Computed values

When Sb$_{3}$TeSe$_{2}$ (space group P-3m1) is calculated with r²SCAN+rVV10, the net spin moment is 0.00 Bohr magnetons per atom.

We ran r2SCAN on the MnFe$_{6}$Si (010) surface (space group Cmmm) and found that its E$_{surf}$ is 2.45 J/m^2.

When CaHgO$_{2}$ (space group R-3m) is calculated with QSGW, the minimum direct band gap (QSGW) is 6.31 eV.

We ran r²SCAN+rVV10 on PaAs2 (space group P4/nmm) and found that its bandwidth of hyperbolic dispersion is 0.00 eV, its C* value in CIELAB colour space is 5, its CIELAB lightness is 80, its red–green coordinate a* is -5, its b* is 2 and its lowest plasma energy ħω_p over all polarisations is 1.50 eV.

When Ca$_{3}$V$_{2}$Si$_{3}$O$_{12}$ garnet is calculated with r²SCAN+U, the bulk modulus K is 156 GPa.

When LiUO$_{3}$ (space group R3c) is calculated with r²SCAN+U, the bulk modulus K is 92 GPa.

When YAlC (space group Cmcm) is calculated with rev-vdW-DF2, the net spin moment is 0.00 Bohr magnetons per atom.

We ran r2SCAN on KCoO2 (space group P4/nmm) and found that its crystal density is 3.81 g/cm³, its energy relative to the most stable decomposition products is 17 meV per atom and its crystal binding energy relative to isolated atoms is 4.28 eV/atom. As measured, KCoO2 (P4/nmm) has a density of 3.65 g/cm³ (tetragonal, powder, directly measured, not X-ray density).

When MgZnS$_{2}$ (space group Pna2$_{1}$) is calculated with r²SCAN+rVV10, for one domain at 0 K, the magnitude of d$_{33}$ along [001] is 6.5 pC/N.

When orthorhombic BaPbO$_{3}$ is calculated with r2SCAN, the ΔH$_{f}$ is -1.92 eV/atom.

When BeGeP$_{2}$ (space group I-42d) is calculated with optB86b-vdW, the crystal density is 3.40 g/cm³ and the energy relative to the most stable decomposition products is -30 meV per atom.

We ran r2SCAN on TaIr$_{2}$ (space group Cmcm) (remark: the magnetic order is undecided) and found that its net spin moment is 0.06 Bohr magnetons per atom.

We ran r²SCAN+rVV10 on Bi3Sb2Te2 (space group C2/m) and found that its cell volume per atom is 33.7 Å³ per atom.

When byströmite (MgSb$_{2}$O$_{6}$) is calculated with r²SCANh, the optical dielectric constant is 3.64, the lowest optical phonon frequency at Γ is 116 1/cm and the highest zone-centre vibrational frequency including the LO shift is 823 1/cm.

We ran r2SCAN on Ta2MnAl3 (space group P63/mmc) and found that its maximum magnetic moment on an individual atom is 2.97 Bohr magnetons, its magnetic polarization J is 0.00 T, its magnitude of the spin polarization at the Fermi level is 0.00 % and its energy change from FM to the most stable non-FM ordering is -160 meV per magnetic atom.

When the NiCuAl (010) surface (space group Cmcm) (NSP calculation) is calculated with r2SCAN, the E$_{surf}$ is 1.85 J/m^2.

We ran HSE06 on Tl$_{2}$ZnSnTe$_{4}$ (space group I-42m) and found that its calculated minimum direct band gap is 0.85 eV.

We ran HSE06 on CuGaSeS (space group I2$_{1}$2$_{1}$2$_{1}$) and found that its calculated minimum direct band gap is 1.74 eV. As measured, CuGaSeS (I-42d) has an optical gap of 1.92 eV (temperature not clearly stated, probably 77 K, absorption).

When PbPt2Te3 (space group P-3m1) is calculated with r2SCAN, the bandwidth of hyperbolic dispersion is 0.00 eV, the C* value in CIELAB colour space is 3, the CIELAB lightness is 81, the red–green coordinate a* is -1, the b* is 3 and the lowest plasma energy ħω_p over all polarisations is 2.79 eV.

We ran G₀W₀@r²SCAN, with spin-orbit coupling where it matters, averaged at 300 K, over all directions on AgAlGeSe$_{4}$ (space group I-4) and found that its average electron effective mass (G0W0) is 0.24 mₑ.

When Sr$_{2}$Au$_{3}$As (space group Imm2) is calculated with r2SCAN, the cell volume per atom is 25.1 Å³ per atom.

When the (0001) surface of Na3NdBr6 (space group R-3) is calculated with r²SCAN+rVV10 (remark: 4f levels left out), the valence band maximum below the vacuum level is 6.44 eV.

We ran phonons alone in r²SCAN, at 300 K on Sr3In11 (space group Immm) and found that its electron MFP at 300 K from r²SCAN is 6.2 nm.

We ran r2SCAN on Ca$_{3}$Tm$_{2}$Ge$_{3}$O$_{12}$ garnet (remark: 4f moments left out) and found that its net spin moment is 0.00 Bohr magnetons per atom.